Calculated properties

When Si4Sb3Br3 (P21/m) is calculated with rev-vdW-DF2, the volume is 29.5 Å³ per atom.
When ScLaB2O6 (R-3, #148) (+0.75% uniaxial strain along [11-20]) is calculated with SCAN, the volume is 11.8 Å³ per atom.
When MnSeO4 (Cmcm, #63) (spins alternating (001) planes) is calculated with WC, the net magnetic moment is 0.00 μB per atom.
When SnPtS3Se (P3m1) (-0.8% biaxial strain in the (0001) plane) is calculated with GW (G0W0@PBE), the theoretical smallest direct gap is 1.990 eV.